[PBEsol on r2SCAN geometries] Ni2Si (dinickel silicide) (space group Pnma, No. 62), Ru at the Si position (RuSi) (remark: not checked against measurements): heat of solution of ruthenium (references: bulk Ru and bulk Si) = 3.29 eV
[r2SCAN+rVV10] SnO2 glass, one Kr atom, guest in the most stable position of one cell, its centre 1.43 Å from the nearest atom of the empty glass, nearest guest–host pair Kr–O at 2.61 Å (remark: not checked against measurements; a learned potential made the glass; bonds of the glass change): incorporation energy relative to the isolated gas species (negative if bound) = 2.42 eV, zero-point vibrational energy (ZPVE) correction to the solution energy = 0.02 eV